Cu$_{2}$BeBr$_{4}$(100) slab in I$\bar{4}$2m, #121, 14.0 Å film; HSE; calculated smallest direct gap: 3.836 eV
CdInSbSe, (11-20) film, about 9 Å thick (on the ordered crystal's own axes); HSE; calculated smallest direct gap: 1.794 eV
tin sesquioxide (Sn$_{2}$O$_{3}$) in C2/m, #12; HISS; calculated smallest direct gap: 2.967 eV; hole mass (harmonic mean over directions): 0.960 m_e
VCsS$_{2}$ in C2/c, #15; HSE; calculated smallest direct gap: 1.783 eV; largest spin moment on one atom: 0.015 μB
InSc$_{2}$N$_{3}$(001) slab in Cmcm, #63, 6.8 Å film; HSEsol; calculated smallest direct gap: 2.506 eV
ordered InP$_{0.5}$As$_{0.5}$ in Pca2$_{1}$, #29; GGA-PBEsol (remark: doubtful: the gap is so narrow that the bands may be crossed or inverted); calculated smallest direct gap: 0.065 eV
Sn$_{2}$SrCs$_{2}$S$_{4}$(100) slab in C2/m, #12, 7.9 Å film; GGA-PBEsol; calculated smallest direct gap: 1.736 eV
In2GaAlTe4 in C2; HISS; calculated smallest direct gap: 1.272 eV; hole mass (harmonic mean over directions): 0.685 m_e